Computed values

Calculations on monoclinic Tl2CaBr4 in #12 with DFT-HSE06 yield a mean distance from Tl to its 8 nearest neighbours of 3.516 Å.
With DFT-r2SCAN, we obtain for hexagonal PdCaO3 in #182 (remark: doubtful) a hole mass (harmonic mean over directions) of 3.090 m_e.